Computed values

Task: estimate the r2SCAN + SOC result for LuPS4 in P21/c.
Answer: SOC-induced valence-band spin splitting 0.00 meV, linear-in-k valence-band spin-splitting parameter 0.00 eV Å, conduction-band spin splitting Δc 0.00 meV and conduction-band spin-splitting constant α 0.00 eV Å

Q: What does HSE06 give for PrAlO3 in Pm-3m (remark: 4f levels left out)?
A: The theoretical direct band gap is 4.76 eV.

Task: estimate the r²SCAN result for MoCr3Rh4 in I4/mmm.
Answer: ρλ along the worst axis 14.9 ×10⁻¹⁶ Ω m²

Task: estimate the r²SCAN result for Lu(IO3)F2 in C2.
Answer: Vzz(Lu) -13.3 ×10²¹ V/m², asymmetry parameter of the electric field gradient at Lu 0.56, unsigned quadrupole coupling constant (QCC) of Lu 1124 MHz, highest Lu NQR frequency 233 MHz, Vzz(I) -57.6 ×10²¹ V/m² and asymmetry parameter of the electric field gradient at I 0.04

Task: estimate the r²SCAN result for CaRh2IrGa4 in R-3m.
Answer: ωp 3.88 eV, square root of the mean-square Fermi velocity 4.81 ×10⁵ m/s, ρ0λ product 19.1 ×10⁻¹⁶ Ω m², ħω_p,min 1.29 eV, max. plasma freq. 4.66 eV and best-axis ρλ 13.4 ×10⁻¹⁶ Ω m²

Q: What does r²SCAN give for NiCuBi2 in P-3m1?
A: The unscreened Drude plasma energy is 6.16 eV, the smallest eigenvalue of the unscreened plasma frequency tensor is 4.92 eV, the energy of the lowest plasmon mode is 14.73 eV, the plasmonic quality factor −ε1/ε2 at 633 nm is 0.69, the solar absorptance of an opaque sample is 29 % and the luminous transmittance of a 10 nm thick film is 21 %.

Task: estimate the r2SCAN+U result for K2CrOF5 in Cmcm.
Answer: elastic stiffness constant C11 31.4 GPa, elastic stiffness constant C12 15.4 GPa, elastic stiffness constant C13 17.1 GPa, elastic stiffness constant C22 32.6 GPa, elastic stiffness constant C23 19.9 GPa and elastic stiffness constant C33 40.5 GPa

Q: What does r²SCAN give for Na2BaMg(PO4)2 in P-3m1?
A: The Vzz(P) is -1.81 ×10²¹ V/m² and the asymmetry parameter of the electric field gradient at P is 0.00.

Task: estimate the r²SCAN result for BaAgGe2 in Cmcm.
Answer: 4p orbital population per Ge atom (occupied states) 3.2 and band center ε_4p − EF of occupied Ge states -2.36 eV

Task: estimate the r²SCAN result for SrRhCu2Ga4 in R-3m.
Answer: formation enthalpy -0.38 eV atom⁻¹

Task: estimate the r²SCAN result for Ni3P in Cmcm.
Answer: average partial charge on nickel by Bader partitioning 0.13 e and average partial charge on phosphorus by Bader partitioning -0.39 e

Q: What does r²SCAN give for La2MnGe3 in Pmm2?
A: The 5d orbital population per La atom (occupied states) is 2.2, the band center ε_5d − EF of occupied La states is -2.29 eV, the 4f orbital population per La atom (occupied states) is 0.2, the band center ε_4f − EF of occupied La states is -1.63 eV, the 3d orbital population per Mn atom (occupied states) is 5.5 and the band center ε_3d − EF of occupied Mn states is -3.27 eV.

Q: What does r²SCAN give for Sr2CaO3 in P-3m1?
A: The Vzz(Sr) is -2.22 ×10²¹ V/m², the asymmetry parameter of the electric field gradient at Sr is 0.00, the unsigned quadrupole coupling constant (QCC) of Sr is 16.4 MHz, the highest Sr NQR frequency is 2.73 MHz, the Vzz(Ca) is 1.42 ×10²¹ V/m² and the asymmetry parameter of the electric field gradient at Ca is 0.00.

Q: What does r²SCAN give for Sc8RhAg2 in C2/m?
A: The magnetic polarization J is 0.041 T and the spin polarization P at the Fermi energy is 39 %.

Q: What does r²SCAN give for Ca6PdSi2 in P-62m?
A: The 4d orbital population per Pd atom (occupied states) is 9.7, the band center ε_4d − EF of occupied Pd states is -2.92 eV, the 3p orbital population per Si atom (occupied states) is 4.3 and the band center ε_3p − EF of occupied Si states is -1.25 eV.

Task: estimate the r2SCAN+rVV10 result for Ge2Br3F in C2/m.
Answer: volume per atom 28.9 Å3/atom

Experimentally, CoCO3 (R-3c) has a formation enthalpy of -713 kJ/mol (298 K).
Task: estimate the r2SCAN+U result for CoCO3 in R-3c.
Answer: formation enthalpy -1.52 eV atom⁻¹

Q: What does r²SCAN give for Ni4CuAl in P-1?
A: The formation enthalpy is -0.20 eV atom⁻¹.

Task: estimate the r2SCAN + SOC result for Cs3Ga4Al5 in I-4m2.
Answer: SOC-induced valence-band spin splitting 9 meV and conduction-band spin splitting Δc 0.00 meV

Task: estimate the r²SCAN result for KLaO2 in R-3m.
Answer: elastic stiffness constant C11 165 GPa, elastic stiffness constant C12 58.6 GPa, elastic stiffness constant C13 33.0 GPa, elastic stiffness constant C33 94.3 GPa, elastic stiffness constant C44 26.0 GPa and elastic stiffness constant C14 -0.8 GPa

Task: estimate the r²SCAN result for Sr3CuPtO6 in C2/c.
Answer: energy separation to the next valence band of the same spin 0.00 eV

Q: What does r²SCAN give for Sr6PdAg in P-31c?
A: The unsigned quadrupole coupling constant (QCC) of Pd is 11.6 MHz, the highest Pd NQR frequency is 3.48 MHz, the Vzz(Ag) is 0.70 ×10²¹ V/m² and the asymmetry parameter of the electric field gradient at Ag is 0.00.

Q: What does r²SCAN give for HfCoRh2 in P4/mmm?
A: The Fermi-level density of states is 0.49 per eV per atom.

Q: What does r2SCAN+rVV10 shifted to the HSE06 gap give for CsRbSnSe2S in C2/m?
A: The E_onset (direct absorption, α = 1/μm) is 3.14 eV, the theoretical absorption onset energy minus bandgap is 0.22 eV, the E_onset (direct absorption, α = 10/μm) is 3.58 eV, the α_direct at λ = 589 nm is 0.00 per μm and the maximum theoretical PV efficiency for a 0.5-micrometer-thick absorber (direct absorption only) is 3.0 %.